Task: estimate the r²SCAN result for GaSb<sub>3</sub>(PO<sub>4</sub>)<sub>6</sub> (space group R3, rhombohedral).
Answer: K<sub>0</sub> 72 GPa

Task: estimate the r²SCAN result for LaGdOs2P2O2 (space group P4mm).
Answer: highest spin moment in any atom-centred sphere 6.85 Bohr magnetons

Q: What does r²SCAN give for Mg<sub>8</sub>RhIn<sub>5</sub> (space group I-4, tetragonal)?
A: The Rh 4d PDOS per atom integrated over occupied states is 9.1, the mean energy of the filled rhodium 4d states measured from the Fermi level is -2.12 eV, the In 5s PDOS per atom integrated over occupied states is 1.6, the mean energy of the filled indium 5s states measured from the Fermi level is -5.21 eV, the In 5p PDOS per atom integrated over occupied states is 2.8 and the mean energy of the filled indium 5p states measured from the Fermi level is -2.50 eV.

Task: estimate the r²SCAN result for CaNi<sub>4</sub>Ga<sub>8</sub> (space group I4/mmm, tetragonal).
Answer: G-modulus 67.3 GPa, modulus of elasticity in tension 170 GPa, Poisson ratio 0.27, D<sub>calc</sub> 7.47 g/cm³, bulk modulus B 121 GPa and A^U 0.06

Q: What does r²SCAN give for Mg2ZnGa8 (space group P4/mmm)?
A: The K<sub>0</sub> is 60 GPa.

Q: What does r²SCAN give for EuMg<sub>2</sub>Al<sub>2</sub>N<sub>4</sub> (space group Cm, monoclinic)?
A: The depth of the other spin channel's band edge below the valence band maximum is 2.52 eV and the conduction band edge splitting ΔE<sub>c</sub> between spin channels is 0.67 eV.

Task: estimate the r²SCAN result for Li<sub>2</sub>AuGa (space group F-43m, cubic).
Answer: Au 5d PDOS per atom integrated over occupied states 9.6, mean energy of the filled gold 5d states measured from the Fermi level -5.00 eV, Ga 4s PDOS per atom integrated over occupied states 1.4, mean energy of the filled gallium 4s states measured from the Fermi level -6.48 eV, Ga 4p PDOS per atom integrated over occupied states 2.9 and mean energy of the filled gallium 4p states measured from the Fermi level -2.60 eV

Task: estimate the r2SCAN+rVV10 result for Ca2NiIr (space group R3m).
Answer: average atomic basin volume of calcium from Bader analysis 25.5 Å^3, average atomic basin volume of nickel from Bader analysis 20.4 Å^3 and average atomic basin volume of iridium from Bader analysis 34.6 Å^3